Computed values

r²SCAN+rVV10 run on Pd7In3 (space group C2/m, monoclinic) finished: work of adhesion to SrTiO3(001) by r2SCAN+rVV10 = 1.08 J/m², wetting ratio with SrTiO3(001) by r2SCAN+rVV10 = 0.33
r²SCAN+rVV10 run on Ni(001) on top of zircon-type HfSiO4(101) finished: spacing = 1.99 Å
r²SCAN+rVV10 run on Ba3As2O8(0001) [R-3m] on top of AlAs(110) [F-43m] finished: work of separation = 0.212 J/m², shortest distance across = 3.49 Å, interface dipole = -0.245 eV
r²SCAN+rVV10 run on ScNi2(111) [Fd-3m] on top of CdF2(111) [Fm-3m], lattice match 2 (remark: this method failed a lab check: work of separation) finished: work of separation = 2.80 J/m²
r²SCAN+rVV10 with HSE06 band edges run on CdBr2(0001) [P6_3mc] [4H polytype]/CdS(111)B [F-43m], lattice match 2 finished: valence offset (film less substrate) = -2.42 eV, conduction offset (film less substrate) = -0.638 eV
r²SCAN+rVV10 run on Fm-3m Au(110) on C2/c LiTa3O8(110) (remark: this method failed a lab check: work of separation) finished: work of separation = 0.479 J/m²
r²SCAN+rVV10 run on Fm-3m Au(110) on Pnma GdScO3(001) finished: shortest distance across = 2.16 Å, interface dipole = 0.316 eV
r²SCAN+rVV10 with HSE06 band edges run on Cr2AlC(0001) [P6_3/mmc] on Lu2WO6(001) [P2/c] (remark: this method failed a lab check: a barrier's change between two metals on one substrate) finished: electron barrier = 0.761 eV, hole barrier = 3.98 eV
r²SCAN+rVV10 run on ZrO2(100) [P4_2/nmc] on top of Bi2GeO5(100) [Cmc2_1] finished: work of separation = 1.61 J/m², shortest distance across = 2.11 Å, interface dipole = -1.41 eV
r²SCAN+rVV10 run on BeSe(110) [F-43m] on top of Ca2Al2O5(010) [Ima2] finished: work of separation = 1.67 J/m², shortest distance across = 1.50 Å, interface dipole = 1.42 eV
r²SCAN with HSE06 band edges run on Na/ZnS(110) interface (remark: this method failed a lab check: a barrier's change between two contacts on one III–V crystal; this method failed a lab check: a barrier's change between two nitrides or other such compounds on Si or Ge) finished: electron barrier = 0.388 eV, hole barrier = 2.97 eV
r²SCAN+rVV10 run on CrN(100) [Fm-3m] on top of Pb2ZrTiO6(110) [I4mm] [perovskite (100)] finished: work of separation = 2.86 J/m², shortest distance across = 2.06 Å, interface dipole = 0.962 eV